First-principles data

1. Cu<sub>8</sub>SnGe in No. 89, +0.5% uniaxial deformation along [110]: mBEEF near-Fermi-level density of states (DOS, window half-width ≈ 0.2 eV) 0.244 states/eV per atom